formula & case & method & result \\
\hline
gas-phase ligand exchange Cu(iPr-amd) + SiH2Cl2 → CuCl + SiH2ClN(C(CH3)(NCH(CH3)2))(CH(CH3)2) & iPr-amd: N,N'-diisopropylacetamidinate & ωB97X-D3(BJ) & internuclear separation of the reacting Cu–N bond in the first reactant 2.02 angstrom; Mayer bond order of the first reactant's reacting copper–nitrogen bond 0.97; atomic charge of Cu in the first reactant from Hirshfeld population analysis 0.36 e; length of the silicon–chlorine bond that reacts in the second reactant 2.04 angstrom; second-reactant Mayer bond order for the Si–Cl bond that undergoes reaction 1.18; q(Si) (Hirshfeld, second reactant) 0.35 e \\
gaseous Cu(iPr-fmd) & iPr-fmd: N,N'-diisopropylformamidinato & PBE0-D3(BJ) & distance from the central Cu to the ligand N atom 2.011 angstrom; q_IAO of the central Cu 0.61 e; net atomic charge of the central copper atom by Bader partitioning 0.58 e \\
gaseous Cu(nacnac)(CO)⁺ & doublet, cation of: carbonyl(N,N'-dimethyl-2,4-pentanediiminato)copper & ωB97X-D3(BJ) & center-to-ligand Cu-N separation 1.991 angstrom; center-to-ligand Cu-C separation 1.862 angstrom; ∠C–Cu–N 131 deg; θ_N-Cu-N 99 deg \\